Simulation summary

PET-OMAD-S (machine-learned potential) run on NbOBr2, Sb substituting for Nb (Sb_Nb) in a sheet, 1-in-8 replacement finished: substitutional energy = 3.65 eV